Sr₂NiScPO₃(100) (P4/nmm, tetragonal), Sr₂NiScPO₃ termination above Sr₂NiScPO₃ by r²SCAN => outer atoms move out from slab middle (Ni) -0.36 Å, outer atoms move out from slab middle (Sc) 0.05 Å, outer atoms move out from slab middle (P) 0.10 Å
URhGa₅(112) (P4/mmm, tetragonal), 2 Ga termination above URhGa by r²SCAN => outer atoms move out from slab middle (Ga) 0.02 Å
Y₃Ga₉Al₂(011) (Immm, orthorhombic), a half-occupied layer of Ga termination above Ga and Y by r²SCAN => outer atoms move out from slab middle (Ga) -0.50 Å
CaPt₂Si₂(101) (P4/nmm, tetragonal), a half-occupied layer of Ca termination above PtSi by r²SCAN => outer atoms move out from slab middle (Ca) -0.28 Å